HSE06 predicts that Mn substituting for Si in FeSi2 (space group P4/mmm) (1 in 16) has a density of states within about 0.4 eV of the Fermi energy of 0.106 states/eV per atom, a spin polarization near the Fermi level of 29.54 %, a net magnetic moment of the simulation cell (spin only) of 4.36 Bohr magnetons and a maximum local spin moment of 3.942 Bohr magnetons.
PBEsol predicts that a (110) surface slab of Ti4RhAg (thickness of about 8 Å, with substitution of the outermost Rh by Au) has a density of states within about 0.2 eV of the Fermi energy of 0.875 states/eV per atom, a spin polarization near the Fermi level of 14.39 % and a maximum local spin moment of 0.870 Bohr magnetons.
PBEsol+SOC predicts that Cu substituting for Co (site 4 of 4) in Nb3MoCo8 (space group P3m1) (12.5% Cu) has a density of states within about 0.4 eV of the Fermi energy of 1.508 states/eV per atom, a net magnetic moment of the simulation cell (spin only) of 6.66 Bohr magnetons, a maximum local spin moment of 1.215 Bohr magnetons and a magnitude of the largest atomic orbital magnetic moment of 0.073 Bohr magnetons.
PBEsol predicts that a neutral vacant gold site (VAu) in Ti4AuC2Sb (space group P-6m2) (cell size N_atoms = 32) has a density of states within about 0.4 eV of the Fermi energy of 0.671 states/eV per atom.
mBJ gives MgF2 (space group Pbcn) a calculated max. energy gap near EF of 10.98 eV and a calculated energy of the lowest unoccupied state relative to the highest occupied state of 10.98 eV. In experiments on MgF2 (P42/mnm), the band gap is 12.0 eV.
r2SCAN-L predicts that ZrTiCu (space group I4mm) has a density of states within about 0.2 eV of the Fermi energy of 0.637 states/eV per atom and a Fermi velocity averaged over the Fermi surface of 3.222 10⁵ m/s.
optB88-vdW predicts that a neutral vacant germanium site (VGe) in YGaGe (space group P3m1) (cell size N_atoms = 24) has a density of states within about 0.4 eV of the Fermi energy of 0.348 states/eV per atom.
LDA (VWN) predicts that 1T-zirconium ditelluride (space group P-3m1) has a density of states within about 0.4 eV of the Fermi energy of 0.327 states/eV per atom.
HSE03 predicts that a gold-on-cobalt substitution (AuCo) in HfFeCo4 (space group F-43m) (1 in every 16 substituted) has a maximum local spin moment of 3.295 Bohr magnetons.
r2SCAN+SOC gives a magnesium-on-niobium substitution (MgNb) in Nb3Te4 (space group P63/m) (1 in every 18 substituted) a density of states within about 0.4 eV of the Fermi energy of 0.374 states/eV per atom.
PET-OMat-S (machine-learned potential) gives BaIn4Ge2 (space group P42/mnm) (remark: doubtful: the cell is unstable against strain in DFT) a second-order elastic constant C11 of 36.83 GPa, a second-order elastic constant C12 of 38.57 GPa, a second-order elastic constant C13 of 30.42 GPa, a second-order elastic constant C33 of 49.92 GPa and a second-order elastic constant C44 of 11.30 GPa.
BEEF-vdW gives an indium-on-tin substitution (InSn) in RuSn2 (space group I4/mcm) (1 in every 16 substituted) (remark: doubtful: it includes the strain energy of another functional's geometry) a ΔE_sub of 0.23 eV.
PBEsol predicts that ScZn2Ga2 (space group I4/mmm) has a bulk modulus B of 91 GPa.
r2SCAN predicts that the (100) surface of SnHg3S4 (space group I-42m) (12.0 Å film) has a calculated min. direct gap of 0.820 eV.
r2SCAN+SOC predicts that a neutral vacant zinc site (VZn) (site 1 of 3) in Cu6Zn6In (space group C2/m) (26-site supercell, all Δμ = 0 relative to the elemental phases) (remark: doubtful: it includes the strain energy of another functional's geometry) has an E_form of 0.67 eV.
HISS predicts that a (010) slab of copper germanate (CuGeO3) (space group P21/c) (10.1 Å thick film) (remark: doubtful: it includes the strain energy of another functional's geometry) has a surface energy σ of 1.31 J/m2.